Calculated properties

1. complex of one CH4 molecule with a free-standing hexagonal BN monolayer whose pore (one missing six-atom ring) is lined by 6 H atoms, one per rim atom, permeation TS: r²SCAN+rVV10 (remark: within the noise) imaginary wavenumber along the path with the sheet held still 94 cm-1
2. one molecule of HCl on freestanding holey graphene with one carbon hexagon removed and the 6 C atoms bordering the hole exchanged for O, permeation TS: r²SCAN+rVV10 (remark: within the noise) imaginary wavenumber along the path with the sheet held still 91 cm-1